Simulation summary

According to GGA-PBEsol, mercury telluride(100) (I-4m2, tetragonal) (11.8 Å thick film) has an electron work function of 4.53 eV. In experiments on HgTe (F-43m), the work function is 5.9 eV.

According to GGA-PBE, TiPtSi2(010) (Pmc21, orthorhombic) (14.0 Å thick film) has an electron work function of 4.76 eV.

According to GGA-PBE, TiNiGe(001) (Pnma, orthorhombic) (10.6 Å thick film) has an electron work function of 3.89 eV.

According to GGA-PBE, a (110) film of AuInSn2 (about 7 Å thick (on the ordered crystal's own axes), with Pd for the outermost In) has an electron work function of 4.30 eV.

At the PBE+D3(BJ) level, a two-dimensional (2D) nanosheet of ReSTe (R3m, rhombohedral) (2L) (remark: doubtful) shows an electron work function of 4.56 eV.

According to optB86b-vdW, Nb2MoSi6(001) (C222, orthorhombic) (19.6 Å thick film) has an electron work function of 4.09 eV.

At the LDA level, TiNbSi4(100) (Pmma, orthorhombic) (3.6 Å thick film) shows an electron work function of 4.40 eV.

At the r²SCAN level, titanium aluminide(11-20) (P-6m2, hexagonal) (7.2 Å thick film) shows an electron work function of 3.41 eV.

At the LDA level, iodine replacing tellurium (I_Te) (next to 1 Bi and 2 Sb) in a sheet of Bi2Sb2SeTe5 (with 20% iodine) (remark: doubtful) shows an electron work function of 4.43 eV.

According to LDA, CuAuSn(001) (I4/mmm, tetragonal) (6.4 Å thick film) has an electron work function of 4.61 eV.

At the GGA-PBEsol level, gold(311) (8.6 Å thick film) shows an electron work function of 5.15 eV. When Au (Fm-3m) is measured, the work function is 5.28 eV (contact potential difference).

At the GGA-PBE level, MnNiSeTe(11-20) (P3m1, trigonal) (7.8 Å thick film) (remark: doubtful) shows an electron work function of 4.79 eV.

According to GGA-PBE, ZrMoN2(11-20) (P-6m2, hexagonal) (5.5 Å thick film) has an electron work function of 3.29 eV.

At the r²SCAN level, tantalum nitride(11-20) (P-6m2, hexagonal) (7.3 Å thick film) shows an electron work function of 4.58 eV. Measurements on TaN (phase not stated) find a work function of 4.3 eV (film, approximate, gate metal).

According to PBE+D3(BJ), cubic boron arsenide(110) (5.1 Å thick film) has an electron work function of 5.48 eV.

According to r²SCAN, a (11-20)-oriented film of Si3C (approx. thickness 8 Å, Ge instead of the outermost Si) has an electron work function of 4.56 eV.

According to GGA-PBEsol, Si2CGe(11-20) (R3m, rhombohedral) (8.8 Å thick film) has an electron work function of 4.72 eV.

According to GGA-PBE, the (10-10) surface of TiMoN2 (P-3m1) (7.4 Å film) has an electron work function of 4.22 eV.

According to GGA-PBEsol, IrCoSi2(001) (P21, monoclinic) (9.2 Å thick film) has an electron work function of 4.72 eV.

At the AM05 level, C11b molybdenum disilicide(110) (9.1 Å thick film) shows an electron work function of 4.18 eV. Experiment gives MoSi2 (I4/mmm) a work function of 4.73 eV.

At the revPBE level, hexagonal close-packed rhodium(0001) (8.8 Å thick film) shows an electron work function of 4.92 eV. When Rh (fcc, Fm-3m) is measured, the work function is 4.98 eV (298 K).

At the GGA-PBE level, B20 nickel monosilicide(001) (6.7 Å thick film) shows an electron work function of 4.60 eV. In the lab, NiSi (Pnma) shows a work function of 4.82 eV.

According to GGA-PBEsol, the (010) surface of TiVO4 (Cmmm) (9.8 Å film) has an electron work function of 5.28 eV.

At the r²SCAN level, FeB-type titanium monoboride(010) (6.1 Å thick film) shows an electron work function of 3.91 eV.

At the rev-vdW-DF2 level, rock salt lanthanum monoselenide(110) (Fm-3m, cubic) (12.8 Å thick film) shows an electron work function of 2.79 eV.

At the GGA-PBE level, the (11-20) surface of HfMoC (P3m1) (7.8 Å film) shows an electron work function of 3.40 eV.

At the r2SCAN+rVV10 level, a two-dimensional (2D) nanosheet of NbW2S4Se2 (Cm, monoclinic) (2L) (remark: doubtful) shows an electron work function of 5.98 eV.

According to GGA-PBE, LaNiZnSi(100) (Cmmm, orthorhombic) (8.3 Å thick film) has an electron work function of 3.64 eV.

At the GGA-PBEsol level, LiGe(001) (I41/amd, tetragonal) (22.9 Å thick film) shows an electron work function of 3.40 eV.

According to GGA-PBE, a two-dimensional (2D) nanosheet of HfZrS2Te2 (remark: doubtful) has an electron work function of 4.62 eV.

At the r2SCAN+D3(BJ) level, a (001)-oriented film of AgCuSn (approx. thickness 13 Å, Sb instead of the outermost Sn) (remark: doubtful) shows an electron work function of 4.33 eV.

According to GGA-PBE, the (10-10) surface of HfZrC2 (R-3m) (4.7 Å film) has an electron work function of 3.94 eV.